Simulation summary

When substitutional Mg on an In site near the amorphous HfO2/amorphous In3GaZn2O8 interface (distance from interface 1 into the amorphous In3GaZn2O8: 3.2 Å) is calculated with TASK (remark: one site in one model; the glass itself may hold the carrier; the same calculation in HSE06 missed its lab check), the thermodynamic transition level ε(+1/-1) relative to the valence band maximum of amorphous In3GaZn2O8 is 0.00 eV.
We ran TASK on near-interface W_In plus H in an a-Al2O3/a-In3GaZn2O8 stack (distance from interface 1 into the amorphous In3GaZn2O8: 2.5 Å) (remark: one site in one model; a metastable level in HSE06; the glass itself may hold the carrier; includes a wider rearrangement of the stack; the same calculation in HSE06 missed its lab check) and found that its thermodynamic transition level ε(+3/+2) relative to the valence band maximum of amorphous In3GaZn2O8 is 1.12 eV.